crystal	space group	method	result	measured
SrAg	Pnma, orthorhombic	r2SCAN+rVV10	mass per unit volume 5.25 g/cm^3; energy above the lowest-energy combination of other phases -31 meV per atom; energy of cohesion 2.82 eV per atom; total density of states (TDOS) at EF 0.56 per eV per atom	SrAg (orthorhombic, Pnma): density 5.13 g/cm³ (X-ray diffraction)
Be2Zn	Fd-3m	r²SCAN	mass per unit volume 4.70 g/cm^3; energy above the lowest-energy combination of other phases 43 meV per atom; energy of cohesion 2.98 eV per atom; total density of states (TDOS) at EF 0.11 per eV per atom	-
Mg₃Hg₂Ga	Pmma, orthorhombic	r²SCAN	minimum principal-axis plasma energy ħω_p,min 7.85 eV	-
CsAlH4	I41/amd	the Bethe-Salpeter equation (on r2SCAN's bands)	S1 exciton binding energy (BSE) 1.051 eV; energy of the first bright exciton relative to the lowest singlet exciton 225 meV; energy spacing from the lowest singlet exciton (S1) to the first nondark one 225 meV; total oscillator strength per unit volume of the lowest-energy bright exciton 1.70 per nm³; polarization-maximized oscillator strength of the lowest bright excitonic transition 2.6 per nm³; singlet–triplet exchange splitting of the lowest exciton 370.9 meV	-
Li₂CN₂	I4/mmm, tetragonal	the Wannier-Mott model (on r2SCAN's masses and permittivity)	exciton binding energy Eb (Wannier–Mott model) 0.879 eV; a_exc (Wannier-Mott) 3.2 Å	-
KLiBeF₄	P6₃, hexagonal	r2SCAN+rVV10	mass per unit volume 2.37 g/cm^3; energy above the lowest-energy combination of other phases 4 meV per atom; energy of cohesion 4.78 eV per atom	-
ScNiZnAl	F-43m, cubic	phonons alone in PBEsol, at 300 K	electron mean free path at 300 K 6.1 nm	-
K₅Li₅Sb₂	P-3m1, trigonal	r²SCAN	r2SCAN square-wire resistivity ρ (w = 8 nm, T = 300 K) 31.3 μΩ-cm	-